First-principles data

formula  symmetry  method  result
LaBi5O9  No. 8  r2SCAN+rVV10  Vzz(La) -2.78 ×10²¹ V/m²; asymmetry parameter of the electric field gradient at La 0.66; absolute value of eQV_zz/h at the lanthanum nucleus 13.8 MHz; highest-frequency La NQR line 2.83 MHz
C6H4IN3  No. 64  r2SCAN+rVV10  Vzz(I) 131 ×10²¹ V/m²; asymmetry parameter of the electric field gradient at I 0.05; absolute value of eQV_zz/h at the iodine nucleus 2183 MHz; highest-frequency I NQR line 654 MHz